With rev-vdW-DF2, we obtain for F abstraction from adsorbed Al(CH3CH(CH2)CH3)3F, yielding Al(CH3CH(CH2)CH3)3* + F*, on the Al-terminated (110) surface of D023 ZrAl3 (remark: this method missed its lab check; only an estimate, as no saddle converged; a reactant or product has no intact minimum) an activation energy from the adsorbed reactant of 0.80 eV.
With rev-vdW-DF2, we obtain for the reaction HfCp2Cl2* → HfCp2Cl* + Cl* on Si-terminated HfSi(210) (axes b < c < a) (remark: this method missed its lab check) an activation energy from the adsorbed reactant of 0.09 eV and an apparent activation energy relative to the gas-phase reactant of -1.87 eV.
With rev-vdW-DF2, we obtain for the surface reaction Mo(CH2CHCHCH2)3_ads → Mo(CH2CHCHCH2)2(CH2CHCHCH)_ads + H_ads on single-crystal Mo(110) (remark: this method missed its lab check) an activation energy from the adsorbed reactant of 0.19 eV and an apparent activation energy relative to the gas-phase reactant of -6.45 eV.
With optB88-vdW//rev-vdW-DF2, we obtain for the reaction Hf(CH3O)(MeCp)2(CH3)(NH2)* → Hf(CH3O)(MeCp)2(NH2)* + CH3* on Hf/N-terminated HfN(100) (remark: the same calculation in rev-vdW-DF2 missed its lab check; only an estimate, as no saddle converged) an activation energy from the adsorbed reactant of 0.94 eV.
With RPBE//rev-vdW-DF2, we obtain for the surface reaction Si2H6(ads) → 2 SiH3(ads) on Si-terminated tetragonal MoSi2(112) with 16.9 F per nm² coadsorbed (supercell area of 1.24 nm²) (remark: the surface itself rearranges; the layer has a lower arrangement that the search missed; the layer rearranges into a higher form than its reference, and a lower one may exist; may include a further rebuilding of the surface; only an estimate, as no saddle converged; the reactant is unbound in this method, so this means little) an activation energy from the adsorbed reactant of 4.13 eV.
With r2SCAN+rVV10//rev-vdW-DF2, we obtain for the reaction CH3CH2I* → CH3CHI* + H* on Pt(111) (remark: the same calculation in rev-vdW-DF2 missed its lab check) an activation energy from the adsorbed reactant of 0.99 eV and an apparent activation energy relative to the gas-phase reactant of -0.48 eV.
With optB88-vdW//rev-vdW-DF2, we obtain for the reaction Al(C2H5)(Cp)* → Al(C2H5)* + (Cp)* on Al-terminated NiAl(100) (remark: the same calculation in rev-vdW-DF2 missed its lab check; an adsorbate's ring lies on the surface, and has nearly left its metal) an activation energy from the adsorbed reactant of 0.43 eV.
Calculations on the reaction Ti(CH3)2Cp2* → Ti(CH3)2(Cp)* + (Cp)* on Si-terminated C54-TiSi2(111) precovered with 13.2 H per nm² (supercell area of 1.82 nm²) with optB88-vdW//rev-vdW-DF2 (remark: the same calculation in rev-vdW-DF2 missed its lab check on clean surfaces' barriers; the surface itself rearranges; the layer rearranges into a lower form than its reference; the layer has a lower arrangement that the search missed; counts from the reactant's rearranged layer; the top may be too high, as its layer is in a higher form than the reactant's; the search may have missed a lower arrangement of the layer; may include a further rebuilding of the surface; a lower path may have been missed) yield an activation energy from the adsorbed reactant of 1.92 eV.
With RPBE//rev-vdW-DF2, we obtain for the reaction Co(acac)3* → Co(CH3C(O)CHC(CH2)O)(acac)2* + H* on Si-terminated CoSi2(111) precovered with 5.4 Cl per nm² (1.49 nm² cell, acac: acetylacetonate) (remark: the reactant is unbound in this method, so this means little) an activation energy from the adsorbed reactant of 0.98 eV.
Calculations on (CH3)2NNH2* → CH3N(CH2)NH2* + H* on Ru(0001) at a DMPD precoverage of 1.3 nm⁻² (1.59 nm² cell, dmpd: 2,4-dimethylpentadienyl) with r2SCAN+rVV10//rev-vdW-DF2 (remark: the same calculation in rev-vdW-DF2 missed its lab check on clean surfaces' barriers) yield an activation energy from the adsorbed reactant of 0.62 eV.
Calculations on the reaction Al(N(CH3)2)I2* → AlI2* + N(CH3)2* on Al/Cu-terminated η2-CuAl(001) (axes b < c < a) with optB88-vdW//rev-vdW-DF2 (remark: the same calculation in rev-vdW-DF2 missed its lab check; the saddle has no imaginary mode on a rigid slab) yield an activation energy from the adsorbed reactant of 0.90 eV and an apparent activation energy relative to the gas-phase reactant of -2.01 eV.
Calculations on the reaction Ni(CH2CHCH2)(Cp)* → Ni(cyclo[CCHCHCHCH])(CH2CHCH2)* + H* on Si-terminated NiSi2(111) precovered with 5.2 CH2CHCH2 per nm² (supercell area of 1.15 nm²) with rev-vdW-DF2 (remark: this method missed its lab check on clean surfaces' barriers; the surface itself rearranges; the layer rearranges into a lower form than its reference; the layer has a lower arrangement that the search missed; the saddle has no imaginary mode on a rigid slab; counts from the reactant's rearranged layer; the search may have missed a lower arrangement of the layer; a lower path may have been missed) yield an activation energy from the adsorbed reactant of 2.65 eV.
Calculations on the reaction AlHCl* → AlCl* + H* on Al/Ru-terminated RuAl(110) with rev-vdW-DF2 (remark: this method missed its lab check; the top lies below the separated reactants or products) yield an activation energy from the adsorbed reactant of 0.03 eV.
With rev-vdW-DF2, we obtain for the reaction MoP(PF3)* → MoP* + PF3* on Mo/N-terminated β-Mo2N(001) (remark: this method missed its lab check; an earlier saddle may be higher; further bonds break past the saddle) an activation energy from the adsorbed reactant of 0.50 eV.
With optB88-vdW//rev-vdW-DF2, we obtain for the reaction Ti(N(CH3)2)2Cl2* → Ti(N(CH3)2)2Cl* + Cl* on Al-terminated γ-TiAl(110) precovered with 7.3 Cl per nm² (supercell area of 1.37 nm²) (remark: the same calculation in rev-vdW-DF2 missed its lab check on clean surfaces' barriers; the surface itself rearranges; the layer rearranges into a lower form than its reference; the layer has a lower arrangement that the search missed; the saddle has no imaginary mode on a rigid slab; counts from the reactant's rearranged layer; the top may be too high, as its layer is in a higher form than the reactant's; the search may have missed a lower arrangement of the layer; may include a further rebuilding of the surface; the layer is metastable) an activation energy from the adsorbed reactant of 0.71 eV.
Calculations on the reaction Ir(cod)(Cp)* → Ir(cod)* + (Cp)* on Ir(111) precovered with 5.6 NH per nm² (1.61 nm² cell, cod: 1,5-cyclooctadiene) with r2SCAN+rVV10//rev-vdW-DF2 (remark: the same calculation in rev-vdW-DF2 missed its lab check on clean surfaces' barriers; the layer has a lower arrangement that the search missed; the search may have missed a lower arrangement of the layer; the saddle is mainly another motion than the bond's breaking) yield an activation energy from the adsorbed reactant of 1.63 eV and an apparent activation energy relative to the gas-phase reactant of 0.36 eV.